Computed values

rhombohedral nickel carbide (Ni3C) (R-3c), neutral Ni vacancy (VNi), nickel chemical potential at its upper limit; r2SCAN meta-GGA; unrelaxed formation energy 1.60 eV; change of net moment 0.0 μB
C8H8Br2CoN2S2 (C2/c), (10-1) surface, ending in Br over 2 H; r2SCAN+rVV10; surface energy 0.12 J/m2
CuIrO4 (Cmmm), (110) surface, ending in half a plane of Cu over O; r2SCAN meta-GGA; work function 5.56 eV
tetragonal As2O5 (P4_12_12), Si-on-As substitution (SiAs), Wyckoff 4a, (x, y, z) = (0.72, 0.72, 0), μi fixed by the compound's decomposition products; r2SCAN with HSE06 band edges (remark: further charges may be stable); formation energy with Fermi level at valence band top (charge +1) 2.84 eV; formation energy with Fermi level at valence band top (charge 0) 2.10 eV; formation energy with Fermi level at valence band top (charge -1) 3.38 eV
hexagonal intermetallic LuAuAl (P-62m), Au vacancy migration, path: the easiest; r2SCAN on a learned potential's paths; migration barrier 2.85 eV
triclinic BaSi7P10 (P1), P vacancy (VP), Wyckoff position 1a (0.54, 0.17, 0.91); r2SCAN with HSE06 band edges; transition level above valence band (+1/0) 0.74 eV; transition level below conduction band (+1/0) 0.64 eV; transition level above valence band (0/-1) 1.14 eV; transition level below conduction band (0/-1) 0.24 eV
ErAsTe (Pnma), (102) surface, ending in As over Te, Te, As and Er, from the bulk band edges; HSE06 hybrid DFT (remark: 4f levels left out); electron affinity 4.68 eV
wurtzite AlN, Si–Si defect pair (SiAl–SiAl); r2SCAN meta-GGA; binding energy (positive if they attract) (Si_Al(+1) + Si_Al(+1) → Si_Al–Si_Al(+2)) -0.62 eV; binding energy (positive if they attract) (Si_Al(-1) + Si_Al(+1) → Si_Al–Si_Al(0)) 0.80 eV